{"formula": "Mo Σ7 (321)[1̄11] symmetric tilt GB (bcc) containing Ca", "case": "solute swapped for a Mo atom 2.3 Å from the plane of the boundary, one per 0.93 nm² of boundary area", "xc": "r2SCAN", "remark": "this method missed its lab check", "energy change on moving the solute from a substitutional site in bulk Mo to the segregation site [eV]": -1.00}
{"formula": "palladium at the coincidence-lattice interface between the (110) face of Mo and the (001) face of TiN", "case": "areal solute density 1/0.84 nm⁻², commensurate 12:10 surface cells, θ = 26.2°, ε(TiN) = -1.9%, -4.1%", "xc": "RPBE", "remark": "not checked against measurements; an idealized interface, with no sites tried inside the TiN", "minimum segregation energy over all sites, relative to a substitutional site in bulk Mo (negative if bound) [eV]": -1.22}